First-principles data

When B4Nb3Ta3 (Amm2) is calculated with r2SCAN meta-GGA, the spectral reflectance R(λ) at 450 nm is 52 %, the spectral reflectance R(λ) at 550 nm is 51 %, the spectral reflectance R(λ) at 633 nm is 54 % and the spectral reflectance R(λ) at 650 nm is 54 %.

When Sc6Ni5Ru (Cmmm) is calculated with r2SCAN meta-GGA, the volume-specific absorption cross-section σ_abs/V of a small sphere in H₂O (400–700 nm) is 19 μm²/μm³ and the volume-specific absorption cross-section σ_abs/V of a small sphere in H₂O (700–1350 nm) is 8.4 μm²/μm³.

When Ga2Mg2Sr (I4/mmm) is calculated with r2SCAN meta-GGA, the volume-specific absorption cross-section σ_abs/V of a small sphere in H₂O (400–700 nm) is 21 μm²/μm³ and the volume-specific absorption cross-section σ_abs/V of a small sphere in H₂O (700–1350 nm) is 6.2 μm²/μm³.

We ran r²SCAN+U on FeO3S (Pnma) and found that its energy offset ΔE to the next same-spin valence band is 0.00 eV.

When CaIrPtGe2 (P4/nmm) is calculated with r2SCAN meta-GGA, the DOS(EF) is 0.36 per eV per atom.

When GaIn5Sn (Imma) is calculated with r2SCAN meta-GGA, the nearest-neighbour spacing d(Ga–Ga) is 2.66 Å, the shortest In–Ga bond length is 3.00 Å, the nearest-neighbour spacing d(In–In) is 3.01 Å and the shortest In–Sn bond length is 3.32 Å.

We ran r²SCAN+U on RbVF4·2H2O (C2/c) and found that its elastic modulus c46 is 1.6 GPa.

We ran r2SCAN meta-GGA on BrHg2P3 (Pbcn) and found that its average Bader charge of Hg is 0.37 e, its average Bader charge of P is -0.05 e and its average Bader charge of Br is -0.60 e.

We ran r2SCAN meta-GGA on AuFe2Ni6 (C2/m) and found that its net spin moment is 1.14 Bohr magnetons per atom.

We ran r2SCAN meta-GGA on Co3RuSc2 (R-3m) and found that its abs(CQ) for Co is 47.8 MHz, its highest ν_NQR(Co) is 10.2 MHz, its Vzz at the Ru nucleus is -5.95 ×10²¹ V/m², its EFG asymmetry parameter η at the Ru site is 0.00, its abs(CQ) for Ru is 66.2 MHz and its highest ν_NQR(Ru) is 19.8 MHz.

When C7H9BO3 (P21/c) is calculated with HSE06 hybrid DFT, the computed energy band gap is 4.62 eV.

When CGe3La5 (P63/mcm) is calculated with r2SCAN meta-GGA, the centre of gravity of the occupied Ge 4p states with respect to the Fermi energy is -1.24 eV, the C 2p orbital occupancy per atom is 3.2 and the centre of gravity of the occupied C 2p states with respect to the Fermi energy is -1.30 eV.

We ran r2SCAN meta-GGA on Ca2CoN2Ni (P42/mnm) and found that its ε2^inter(3 eV) is 6.6 and its ε2^inter(5 eV) is 3.7.

When Rh6Sb3SiSr (P-6m2) is calculated with r2SCAN meta-GGA, the maximum ρλ over the transport axes is 28.2 ×10⁻¹⁶ Ω m².

When Au2Ga2Mg (P63/mmc) is calculated with r2SCAN meta-GGA, the elastic modulus c11 is 104 GPa, the elastic modulus c12 is 82.4 GPa, the elastic modulus c13 is 73.4 GPa, the elastic modulus c33 is 120 GPa and the elastic modulus c44 is 3.9 GPa.

We ran HSE06 hybrid DFT on K3STaTe3 (R3m) and found that its computed energy band gap is 1.98 eV.

We ran r²SCAN+rVV10 on As5K8NbPb (C2/c) and found that its K 3p orbital occupancy per atom is 6.0, its mean energy of the filled potassium 3p states measured from the valence band edge is -14.53 eV, its Nb 4d orbital occupancy per atom is 4.1, its Pb 6s orbital occupancy per atom is 1.7, its mean energy of the filled lead 6s states measured from the valence band edge is -7.99 eV and its Pb 6p orbital occupancy per atom is 2.5.

We ran r2SCAN meta-GGA on La2ScPd4Sn3 (P-4m2) and found that its La 5d contribution to N(EF) in states per eV per La atom is 1.12, its La 4f contribution to N(EF) in states per eV per La atom is 0.093, its Sc 3d contribution to N(EF) in states per eV per Sc atom is 1.08, its Pd 4d contribution to N(EF) in states per eV per Pd atom is 0.28, its Sn 5s contribution to N(EF) in states per eV per Sn atom is 0.028 and its Sn 5p contribution to N(EF) in states per eV per Sn atom is 0.61.

We ran r2SCAN meta-GGA on Cu2Ga3Sc3 (Cmcm) and found that its bulk modulus B is 99 GPa.

We ran r2SCAN meta-GGA on AlAu2YZn (I-4m2) and found that its real relative permittivity (n² − k²) at 633 nm is -9.0 and its imaginary dielectric function ε2(633 nm) is 6.8.

We ran r²SCAN+rVV10 on InSeTe (P21/c) and found that its in-plane electron effective mass is 0.33 m₀, its electron density-of-states effective mass is 0.73 m₀, its NC (300 K) is 1.6e+19 cm^-3, its gap to the next-higher conduction band is 0.00 eV, its hole effective mass mh* is 0.47 m₀ and its in-plane mh* is 0.40 m₀.

When Ba3LiO9Pu2 (Cm) is calculated with r²SCAN shifted to the HSE06 gap, the principal refractive index at 589 nm (18° from a) is 2.16, the nb(589 nm) is 2.16 and the refractive index (589 nm, 18° from c) is 2.21.

We ran r2SCAN meta-GGA on Am4NpO10 (I4/mmm) and found that its Np 6d contribution to N(EF) in states per eV per Np atom is 0.026, its Np 5f contribution to N(EF) in states per eV per Np atom is 0.94, its Am 6d contribution to N(EF) in states per eV per Am atom is 0.039, its Am 5f contribution to N(EF) in states per eV per Am atom is 1.43 and its O 2p contribution to N(EF) in states per eV per O atom is 0.22.

When O4RuY (P21/c) is calculated with r2SCAN meta-GGA, the average Bader charge of Y is 2.28 e, the average Bader charge of Ru is 2.16 e and the average Bader charge of O is -1.11 e.